Computed values

formula  space group  method  result
Cs2NaAlCl6  Fm-3m  DFT-LDA  reflectance at 58.4 nm by TDDFT 12.1 %; reflectance at 30.4 nm by TDDFT 0.35 %; depth of absorption at 58.4 nm by TDDFT 10.8 nm; depth of absorption at 30.4 nm by TDDFT 122.3 nm; depth of absorption at 30.4 nm over that at 58.4 nm 11.3
RuIrBeO  P3m1  r2SCAN meta-GGA  reflectance at 58.4 nm by TDDFT 29.5 %; reflectance at 30.4 nm by TDDFT 1.55 %; depth of absorption at 58.4 nm by TDDFT 3.9 nm; depth of absorption at 30.4 nm by TDDFT 17.0 nm